Computed values

At the r²SCAN level, B on Ga's site next to a vacancy of N in wurtzite GaN (space group P63mc) (charge +3, Cs symmetry, local vibrational mode: the 3rd highest of 9, mostly of atoms other than the defect's B) shows a fraction of the mode's kinetic energy on one N atom 1.53 Å from the defect B atom of 0.35, a mode kinetic energy fraction on N at 1.52 Å from the defect B atom (higher value of 2 such neighbors) of 0.29 and a mode kinetic energy fraction on N at 1.52 Å from the defect B atom (lower value of 2 such neighbors) of 0.29.